DFT results

formula & case & functional & remark & result \\
\hline
gas-phase reaction Si(OMe)3(OSiH3) → Si(OMe)3 + OSiH3 & - & a collision-limit estimate on ωB97M(2)//PBE0-D3(BJ) & not checked against measurements & log₁₀ of the upper-bound high-pressure-limit rate coefficient in s⁻¹ at 200 °C -46.8; log₁₀ of the upper-bound high-pressure-limit rate coefficient in s⁻¹ at 300 °C -35.3; log₁₀ of the upper-bound high-pressure-limit rate coefficient in s⁻¹ at 400 °C -27.1 \\
the gas-phase reaction Cu(acac)(PF3) → Cu(acac) + PF3 & acac: acetylacetonato & a collision-limit estimate on r²SCAN-D4//PBE0-D3(BJ) & not checked against measurements & log₁₀ of the upper-bound high-pressure-limit rate coefficient in s⁻¹ at 200 °C -1.7; log₁₀ of the upper-bound high-pressure-limit rate coefficient in s⁻¹ at 300 °C 1.7; log₁₀ of the upper-bound high-pressure-limit rate coefficient in s⁻¹ at 400 °C 4.1 \\
gas-phase reaction [Ag(Me-amd)]2 → 2 Ag(Me-amd) & Me-amd: N,N'-dimethylacetamidinato & a collision-limit estimate on r²SCAN-D4//PBE0-D3(BJ) & not checked against measurements & log₁₀ of the upper-bound high-pressure-limit rate coefficient in s⁻¹ at 200 °C -14.6; log₁₀ of the upper-bound high-pressure-limit rate coefficient in s⁻¹ at 300 °C -8.3; log₁₀ of the upper-bound high-pressure-limit rate coefficient in s⁻¹ at 400 °C -4.0 \\
gas-phase reaction Fe(CO)4(thf) → Fe(CO)4 + THF & thf: tetrahydrofuran & a collision-limit estimate on r²SCAN-D4//PBE0-D3(BJ) & not checked against measurements; a ground state's spin is unsure; at the collision or kT/h limit & log₁₀ of the upper-bound high-pressure-limit rate coefficient in s⁻¹ at 400 °C 13.1 \\